DFT results

amorphous InGaZnO_x (In/Ga/Zn molar ratio 3/1/2), O atom (bonded to 1 In and 3 Zn; 3.33 Å from the defect) at interstitial H (charge +1; as a hydroxyl; nearest metals Zn at 2.2 Å, Ga at 2.5 Å, Ga at 2.8 Å, Zn at 2.8 Å and In at 3.0 Å); r2SCAN (remark: not checked against measurements; a learned potential made the glass; without the cell's charged background, about 0.2 eV higher per unit of positive charge; with the core hole its sign may differ); initial-state O 1s binding-energy shift (relative to its element's mean in the defect-free film): 0.32 eV; initial-state O 1s binding-energy shift (relative to the same atom without the defect): 0.15 eV
amorphous HfO2 with 6.7 OH per nm², HfCl4 adsorbed on a full inhibitor layer of butylphosphonic acid (bound by BuPO3H2 + OH* → PC4H10O3* + H2O; 3.3 per nm²), less one molecule per cell,, 1.19 nm² cell; rev-vdW-DF2//r2SCAN+rVV10 (remark: not checked against measurements; includes a rearrangement of the surface; one patch of a glass that a learned potential made); molecular adsorption energy (negative if bound): -1.52 eV
1T-SnS<sub>2</sub> (monolayer, free-standing), defect: N adatom; HSE06 (remark: the same atoms are lower as another defect; such values missed their lab check); transition level above valence band (+1/0): 0.97 eV; transition level below conduction band (+1/0): 1.55 eV; transition level relative to the vacuum level (+1/0): -6.47 eV; transition level above valence band (0/-1): 2.07 eV; transition level below conduction band (0/-1): 0.46 eV; transition level relative to the vacuum level (0/-1): -5.38 eV
wurtzite AlN doped with 16.7% Gd on the cation sites, zero stress, one Al<sub>40</sub>Gd<sub>8</sub>N<sub>48</sub> special quasirandom structure (SQS); r2SCAN+rVV10 (remark: this method missed its lab check); electromechanical coupling kt²: 7.6 %
4H-SiC, S replacing Si, 4H polytype, charge -2, on the Si site with 4 C at 1.88 to 1.89 Å, atom: S with 3 C at 1.86 to 2.33 Å, part of the defect; r2SCAN; Bader charge of S (ground state): 0.03 e
amorphous SiO<sub>2</sub> surface with an OH density of 4.1 nm⁻², GeCl4 adsorbed, 1.45 nm² slab cell, gas phase at 10 Pa; transition-state theory on rev-vdW-DF2//r2SCAN+rVV10 (remark: not checked against measurements; one patch of a glass that a learned potential made; the reference surface relaxed to a lower form; the slab has a lower form); log10 of the equilibrium fractional coverage by the intact molecule, ignoring reactions (250 °C): -7.4
ZnSe (F-43m), intrinsic stacking fault on (111), with 10×10²⁰ free holes per cm³; LDA on r2SCAN geometries (remark: not checked against measurements); fault energy: 23.8 mJ/m²
(0001)-oriented β-Si<sub>3</sub>N<sub>4</sub> with surface concentrations of 6.0 × 10¹⁴ NH<sub>2</sub>/cm² and 6.0 × 10¹⁴ NH/cm², Hf atom (in H6HfN3; bonded to 3 N, and to 2 N of the surface) of the adsorbed product of the step N-Hf(NH2)2(NEtMe)* + NH3 → N-Hf(NH2)3* + HNEtMe (earlier: Hf(NEtMe)4 binds at N-H and loses NEtMe as HNEtMe, then NH3 replaces the grafted group's NEtMe with NH2, releasing HNEtMe (twice)), adsorbed at a surface density of 0.67 × 10¹⁴ per cm²; HSE06 ΔSCF on r2SCAN+rVV10 geometries (remark: not checked against measurements; the product may have lower forms; less sure for a transition metal in a compound); core-level Hf 4f7/2 binding-energy shift (relative to Hf bonded to 4 N in gaseous Hf(NEtMe)4): -0.71 eV